{"compound": "W", "space_group": "Im-3m", "system": "dissolved Rh", "method": "DFT-r2SCAN", "remark": "this method missed its lab check on differences between solutes", "equilibrium activation energy of diffusion by vacancies, from its most stable site [eV]": 4.82}
{"compound": "amorphous Si2N2O", "system": "reaction Si-N + HCl → Si-Cl + H-N of one molecule with one Si-N bond, at one 1.73 Å bond picked for a low transition state, with the attacked Si bonded to 1 O and 3 N, and the leaving N to 3 Si at angles of 93° and 156° to the bond, with the molecule beside it, before it reacts", "method": "r2SCAN+rVV10", "remark": "a learned potential made the glass", "Bader charge of the attacked Si [e]": 3.09, "Bader charge of the leaving N [e]": -2.30, "Bader charge of the molecule's Cl [e]": -0.39, "Bader charge of the transferred H [e]": 0.33}